First-principles data

Calculations on Cu substituting for Mg (Cu$_\text{Mg}$) (site 2 of 2) in tetragonal Zn$_3$Mg$_5$O$_8$ (space group I4/mmm, No. 139) (1 in 10) with HISS (remark: doubtful) yield a calculated widest gap near the Fermi level of 4.098 eV.
With HSE, we obtain for P substituting for Se in RbPt2Se3 (space group R-3m) (1 in 12) a calculated widest gap near the Fermi level of 0.568 eV and a calculated gap between filled and empty levels of 0.000 eV.
Calculations on tetragonal SnCdK$_2$S$_4$ (space group I$\bar{4}$2m, No. 121) with optB88-vdW yield a mean electron mass of 0.30 m_e.
Calculations on tetragonal vanadium monoxide (100) (space group P4/nmm, No. 129) (7.0 Å film) with r2SCAN+D3(BJ) yield a surface energy of 1.75 J/m2.
With DFT-LDA, we obtain for a (110) surface slab of Ag$_7$Pt$_3$ (about 9 Å thick ({111} on the underlying cubic axes), with Cu for the outermost Ag) (remark: doubtful) a density of states within about 0.2 eV of the Fermi level of 0.526 states/eV per atom.
Calculations on a neutral Ag vacancy (V$_\text{Ag}$) (4-fold site) in tetragonal GaIn$_4$Ag$_3$Ba$_2$ (space group P$\bar{4}$m2, No. 115) (30-atom cell, from the pure elements) with HSE (remark: doubtful: it includes the strain energy of another functional's geometry) yield a defect formation energy of 0.44 eV.
Calculations on orthorhombic Co$_4$FeSi$_3$ (space group Cmmm, No. 65) with PET-OMat-S (machine-learned potential) (remark: doubtful: the cell and its end members may not have kept one structure) yield an energy of mixing from Fe5Si3 and Co5Si3 in the Cmmm structure of 8.071 meV/atom.
With r²SCAN, we obtain for Bi substituting for Sn (Bi$_\text{Sn}$) in orthorhombic SnHgBaS$_4$ (space group Ama2, No. 40) (1 in 4) a lattice constant a of 10.99 Å, a lattice constant b of 10.96 Å, a lattice constant c of 6.722 Å, a mean distance from the doped site to its 4 nearest neighbours of 2.590 Å and a change in volume per atom of 0.949 %.
With GGA-PBEsol, we obtain for Ba2CoVO6 (space group Fm-3m) (remark: doubtful: the run may have ended in a false, metastable or unconverged electronic or spin state) an elastic constant C44 of 114.1 GPa, a highest zone-centre vibration of the computed cell of 621.7 cm⁻¹ and a largest spin moment on one atom of 2.305 μB.
With r²SCAN, we obtain for Mg substituting for Ti (Mg$_\text{Ti}$) (site 1 of 2) in hexagonal AlCrTi$_4$C$_2$ (space group P$\bar{6}$m2, No. 187) (6.25% Mg) a density of states within about 0.4 eV of the Fermi level of 0.527 states/eV per atom, a spin polarisation near the Fermi level of 16.09 %, a net spin moment of the cell of 8.489 μB and a largest spin moment on one atom of 3.172 μB.
Calculations on Cu substituting for Ni (Cu$_\text{Ni}$) (site 1 of 3) in rhombohedral Ni$_5$Mg$_3$O$_8$ (space group R$\bar{3}$m, No. 166) (1 in 10) with GGA-PBEsol (remark: not the ground state; doubtful: the cells may be in different spin or electronic states, so their differences needn't come from the stated change) yield a substitution energy of 0.86 eV.
Calculations on hexagonal Al$_2$CoZr$_3$Hf$_3$ (space group P$\bar{6}$2m, No. 189) with GGA-PBEsol yield a reflectance at 589 nm of 57.59 %, a refractive index at 589 nm of 3.097, an extinction coefficient at 589 nm of 3.526, a refractive index at 193 nm of 1.294 and an extinction coefficient at 193 nm of 2.092.
Calculations on a neutral Hf-on-Ti antisite (Hf$_\text{Ti}$) in trigonal MoTi$_2$HfN$_4$ (space group P$\bar{3}$m1, No. 164) (32-atom cell) with HISS yield a density of states within about 0.4 eV of the Fermi level of 0.292 states/eV per atom.
With r²SCAN, we obtain for Mo substituting for Nb (Mo$_\text{Nb}$) in cation-ordered rock-salt lithium orthoniobate (1 in 4) (remark: doubtful) a largest spin moment on one atom of 0.567 μB.
With TPSSh, we obtain for monoclinic Zn$_3$MgSTe$_3$ (space group Pm, No. 6) a calculated band gap of 1.38 eV.
Calculations on Mg substituting for Hf in HfS3 (space group P21/m) (12.5% Mg) with HSE06+D3 yield a lattice constant a of 5.089 Å, a lattice constant b of 3.604 Å and a lattice constant c of 9.193 Å.
Calculations on cubic Na$_6$TeSeH$_2$ (space group Fm$\bar{3}$m, No. 225) with rVV10 yield an elastic Debye temperature of 317.2 K.
With HSE, we obtain for Bi substituting for In in L12 Pt3In (space group Pm-3m) (1 in 8) a substitution energy of 0.98 eV.
Calculations on Ba substituting for K (Ba$_\text{K}$) in vacancy-ordered double perovskite potassium hexachlorotitanate (1 in 8) with HSE12s yield a calculated widest gap near the Fermi level of 1.951 eV, a net spin moment of the cell of 1 μB and a largest spin moment on one atom of 0.225 μB.
With HSE, we obtain for tetragonal Hg$_3$Cd$_5$Te$_8$ (space group P$\bar{4}$, No. 81) a calculated widest gap near the Fermi level of 0.881 eV and a calculated gap between filled and empty levels of 0.881 eV.
Calculations on tetragonal Al$_2$Co$_3$W (110) (space group P4/mmm, No. 123) (7.7 Å film) with HSE yield a calculated band gap of 0.00 eV.
Calculations on monoclinic CuP$_4$ (010) (space group P2$_1$/c, No. 14) (9.7 Å film) with HISS yield a work function of 5.41 eV.
Calculations on Sn substituting for Ga (Sn$_\text{Ga}$) (next to 8 Ga and 1 Ge) in monoclinic Ga$_8$Ge (space group C2/m, No. 12) (1 in 24) with r²SCAN (remark: doubtful: it relaxed to a cell whose proportions differ from the given one's by over 8%) yield a substitution energy of 0.36 eV.
With r²SCAN, we obtain for a neutral Ga-on-Ir antisite in LiIrGa2 (space group Fm-3m) (32-atom cell) a mean outward shift of the defect site's first shell of neighbours of 0.077 Å and a largest shift of a host atom of 0.077 Å.